Simulation summary

Q: What does HSE give for Cl2 Cs1 K1 (R-3m)?
A: The volume per atom is 55.8 Å³/atom.